{"formula": "interstitial C at the Σ = 51 asymmetric grain boundary (1 -4 0)/(-10 -2 7) (48.9°) in bcc-Mo", "case": "123 sites prescreened with a machine-learned potential, this one at rank 24 from the most stable, 0.81 solute atoms per square nanometre", "xc": "PBEsol + Landauer transport", "remark": "the same calculation in r2SCAN missed its lab check on pure metals' clean boundaries", "increase in resistance-area product over the clean boundary [fΩ m²]": 0.009, "RA [fΩ m²]": 0.991, "average probability that an electron coming from the (1 -4 0) grain is reflected [%]": 56.5, "average probability that an electron coming from the (-10 -2 7) grain is reflected [%]": 54.3, "Landauer conductance divided by cross-sectional area [×10¹⁵ S/m²]": 0.5589}
{"formula": "C interstitial at the asymmetric Σ27 (1 -4 1)/(-11 -4 5) grain boundary in fcc Rh (35.4° misorientation)", "case": "129 sites prescreened with a machine-learned potential, this one at rank 16 from the most stable, 1.09 solute atoms per square nanometre", "xc": "LAK + Landauer transport", "remark": "the same calculation in r2SCAN missed its lab check on pure metals' clean boundaries", "increase in resistance-area product over the clean boundary [fΩ m²]": 0.024, "RA [fΩ m²]": 0.456, "average probability that an electron coming from the (1 -4 1) grain is reflected [%]": 52.3, "average probability that an electron coming from the (-11 -4 5) grain is reflected [%]": 51.8, "Landauer conductance divided by cross-sectional area [×10¹⁵ S/m²]": 1.141}
{"formula": "substitutional Ta on Al sites at the Σ3 (112)[1-10] STGB in CsCl-structured NiAl", "case": "solute coverage 2.49 atoms/nm²", "xc": "LAK + Landauer transport", "remark": "the same calculation in r2SCAN missed its lab check on pure metals' clean boundaries; may not be converged", "increase in resistance-area product over the clean boundary [fΩ m²]": 0.355, "RA [fΩ m²]": 0.661, "mean probability of electron backscattering at the interface [%]": 40.8, "Landauer conductance divided by cross-sectional area [×10¹⁵ S/m²]": 0.6176}
{"formula": "H at the Σ7 (321) symmetric tilt boundary with a [-111] tilt axis in fcc copper", "case": "interstitially segregated, 4.18 solute atoms per square nanometre", "xc": "PBEsol + Landauer transport", "remark": "the same calculation in r2SCAN missed its lab check on pure metals' clean boundaries; may not be converged", "increase in resistance-area product over the clean boundary [fΩ m²]": 0.091, "RA [fΩ m²]": 0.246, "mean probability of electron backscattering at the interface [%]": 22.0, "Landauer conductance divided by cross-sectional area [×10¹⁵ S/m²]": 0.8945}
{"formula": "symmetric Σ5 [001] tilt grain boundary on the (310) plane of CsCl-type RuAl containing Ta in place of Ru", "case": "solute coverage 1.18 atoms/nm²", "xc": "r²SCAN + Landauer transport", "remark": "this method missed its lab check on pure metals' clean boundaries; may not be converged", "increase in resistance-area product over the clean boundary [fΩ m²]": 0.090, "RA [fΩ m²]": 2.48, "mean probability of electron backscattering at the interface [%]": 76.4, "Landauer conductance divided by cross-sectional area [×10¹⁵ S/m²]": 0.3080}
{"formula": "hcp Ru (11-23)[1-100] symmetrical tilt grain boundary containing Co", "case": "taking the place of ruthenium atoms, 3.63 solute atoms per square nanometre", "xc": "PBEsol + Landauer transport", "remark": "the same calculation in r2SCAN missed its lab check on pure metals' clean boundaries; the solute changed the boundary's structure; what a magnetic solute adds depends strongly on the functional; the functionals differ on the solute's moment; may not be converged", "increase in resistance-area product over the clean boundary [fΩ m²]": -0.018, "RA [fΩ m²]": 0.630, "mean probability of electron backscattering at the interface [%]": 52.2, "Landauer conductance divided by cross-sectional area [×10¹⁵ S/m²]": 0.8282}